carbon dangling bond back-bonded to three silicon atoms near the interface of SiO2 on the polar basal faces of 4H-SiC (model #4), 0.8 Å into the 4H-SiC from interface 2, the C face, (000-1), of 4H-SiC against SiO2, total charge 0, reaction: C• + H2 → C-H + H by hybrid DFT (HSE06) (remark: one path at one site in one model; this method missed its lab check) → activation barrier in the forward direction 0.10 eV